First-principles data

formula	symmetry	system	theory	remark	result
α-Al2O3	R-3c	interstitial C, net spin 0 μB at charge +4 and 1 μB at charge +3, in a metastable form at charge +3	HSE06	the same atoms are lower as another defect; an unsure charge correction; such values missed their lab check	reorganization energy in charge state +4, from the optimized geometry of charge state +3 1.97 eV; Huang–Rhys factor in charge state +4, starting from the geometry of charge state +3 40; 1D effective phonon energy ħΩ, charge +4, +4/+3 CCD 43 meV; 1D effective phonon energy ħΩ, charge +3, +4/+3 CCD 43 meV; 0 K emission peak width (FWHM) for capture of a VBM hole by the +3 charge state 0.77 eV
bare GaP (110) surface	-	reaction Si (adatom) + Ga (top layer) → Si (top layer) + Ga (adatom) (incorporation of an adatom), 1.25 nm² supercell	r²SCAN+rVV10	its k-points omit Γ, so the gap may be too wide	computed gap of the thin slab with its surface states (with Si as an adatom) 1.23 eV; computed gap of the thin slab with its surface states (with Si in the top layer, and the Ga atom that it displaced as an adatom nearby) 1.68 eV